First-principles data

Crystal & Space group & Method & Remark & Result \\
\hline
trigonal NaB$_3$As & P$\bar{3}$m1 & r2SCAN+rVV10 & - & volume 14 Å³ per atom \\
ZnAs2O4 & P21/c & r2SCAN+rVV10 & - & energy of formation -1.4 eV per atom \\
tetragonal cesium rhodium zinc arsenide (CsRh$_4$ZnAs$_3$) & P4/mmm & r2SCAN+rVV10 & - & net moment 0.0 μB per atom \\
triclinic Co$_5$Ir$_2$Pd$_8$ intermetallic & P$\bar{1}$ & DFT (r2SCAN) & - & density 12.37 g/cm³; energy above competing phases 40 meV/atom; cohesive energy 4.69 eV/atom; states at Fermi level 0.68 per eV per atom \\
CaMn2O4 & P-6 & r2SCAN+U & - & energy of formation -2.4 eV per atom \\
K2NH2 & C2 & r2SCAN+rVV10 & - & net moment 0.0 μB per atom \\
triclinic lanthanum nickel oxide (La$_{15}$Ni$_9$O$_{32}$) & P1 & r2SCAN+U & the magnetic order is undecided & net moment 0.2 μB per atom \\
rhombohedral nickel palladium zinc antimonide (Ni$_2$Pd$_4$Zn$_5$Sb$_2$) & R$\bar{3}$m & DFT (r2SCAN) & - & net moment 0.0 μB per atom \\